First-principles data

At the HISS level, V$_{3}$Ru$_{4}$Zn(11-20) surface [R-3m] (8.4 Å film) (remark: doubtful: it includes the strain energy of another functional's geometry) shows a surface energy per unit area of 2.95 J/m^2.

According to hybrid DFT (HSE06), Ca$_{3}$YZr$_{2}$N$_{6}$(010) surface [C2/m] (10.0 Å film) (remark: doubtful: it includes the strain energy of another functional's geometry) has a surface energy per unit area of 1.96 J/m^2.

At the r2SCAN+SOC level, the (010) surface of TaRh6Pt5 [Cmmm] (17.4 Å film) (remark: doubtful: it includes the strain energy of another functional's geometry) shows a surface energy per unit area of 2.19 J/m^2.

According to DFT (r2SCAN), ZrCuGa(11-20) surface [P-6m2] (6.2 Å film) has a surface energy per unit area of 1.97 J/m^2.

At the PET-MAD-S 1.6 (machine-learned potential) level, ZrPtPd$_{2}$(001) surface [Cmcm] (4.6 Å film) shows a surface energy per unit area of 1.75 J/m^2.

At the DFT (r2SCAN) level, the (100) surface of Ni4Zn3Ge [I4/mmm] (7.7 Å film) shows a surface energy per unit area of 1.54 J/m^2.

At the DFT (LDA) level, the (010) surface of TiNiGe [Pnma] (5.6 Å film) (remark: doubtful: it includes the strain energy of another functional's geometry) shows a surface energy per unit area of 2.81 J/m^2.

At the hybrid DFT (HSE06) level, Sc$_{3}$GaO(110) surface [Cmcm] (9.5 Å film) (remark: doubtful: it includes the strain energy of another functional's geometry) shows a surface energy per unit area of 1.39 J/m^2.